* low-density a-InGaZnO4 (ρ = 5.53 g/cm³), O atom (bonded to 1 In and 3 Zn; 2.92 Å from the defect) at an O vacancy (charge +2; the missing O was bonded to 1 In, 1 Ga and 1 Zn; nearest metals Zn at 2.4 Å, In at 2.5 Å, Ga at 2.7 Å, Zn at 3.0 Å and In at 3.2 Å): DFT-r2SCAN (remark: not checked against measurements; a learned potential made the glass; without the cell's charged background, about 0.2 eV higher per unit of positive charge; with the core hole its sign may differ) initial-state O 1s binding-energy shift (relative to its element's mean in the defect-free film) 0.32 eV, initial-state O 1s binding-energy shift (relative to the same atom without the defect) 0.36 eV
* gaseous HfCl(NH2), name: amidochlorohafnium: binary-encounter-Bethe (BEB) theory on Hartree-Fock orbitals with an ωB97M-V threshold (remark: not checked against measurements; Hartree-Fock's electronic state may differ from DFT's; the spin-orbit correction may lower a closed shell slightly too much) electron-impact ionization rate coefficient (Maxwellian electrons, kT = 2 eV) 1.1e-15 m³/s, electron-impact ionization rate coefficient (Maxwellian electrons, kT = 3 eV) 5.5e-15 m³/s, electron-impact ionization rate coefficient (Maxwellian electrons, kT = 5 eV) 2.5e-14 m³/s, electron-impact ionization rate coefficient (Maxwellian electrons, kT = 10 eV) 9.7e-14 m³/s
* gas-phase dissociative electron attachment e⁻ + GeCl3(OEt) → GeCl2(OEt)⁻ + Cl: B2GP-PLYP-D3(BJ)//ωB97X-D3(BJ) (remark: not checked against measurements) thermochemical threshold energy at 0 K 0.40 eV
* substitutional Ga at the Nb site 1.2 Å below the Si-terminated NbSi2(10-12) surface: rev-vdW-DF2 (remark: this method missed its lab check on pure metals) substitution energy (Ga taken from gaseous GaH3 minus 3/2 H2, Nb returned to solid Nb) 0.18 eV, segregation energy (from the like site 4.1 Å deep, negative if this site is favored) -2.17 eV